DFT results

When the initial uptake of methoxo(methyl)bis(methylcyclopentadienyl)hafnium with no inhibitor on bare Cu(111) vs. hydroxylated monoclinic ZrO2(-111) (4.5 bridging OH nm⁻²) (at 10 Pa precursor) is calculated with transition-state theory on optB88-vdW//r2SCAN+rVV10 (no better than guessing on published processes) (remark: r2SCAN+rVV10 missed its lab check on sticking probabilities; first steps on ideal surfaces, not a film's selectivity; the limits are for a further step that takes 1 s or no time; this approach missed its lab check on selectivity; uptake on Cu(111) may be too high), the log10 uptake-rate ratio, Cu(111) over ZrO2, at 150 °C (lower bound) is -10.3, the log10 uptake-rate ratio, Cu(111) over ZrO2, at 250 °C (lower bound) is -9.7, the log10 uptake-rate ratio, Cu(111) over ZrO2, at 350 °C (lower bound) is -8.8, the log10(uptake rate on Cu(111) / uptake rate on ZrO2) at 150 °C, upper limit is -2.1, the log10(uptake rate on Cu(111) / uptake rate on ZrO2) at 250 °C, upper limit is -3.0 and the log10(uptake rate on Cu(111) / uptake rate on ZrO2) at 350 °C, upper limit is -3.3.